Crystal & Space group & Functional & Remark & E$_{mix}$ (ref. Ba$_{2}$ZrTiO$_{6}$ and Sr$_{2}$ZrTiO$_{6}$, both P4mm) [meV atom⁻¹] \\
\hline
BaSrZrTiO6 & Pmm2 & MACE-MPA-0+D3(BJ) (machine-learned potential) & doubtful: the cell and its end members may not have kept one structure & 3.661 \\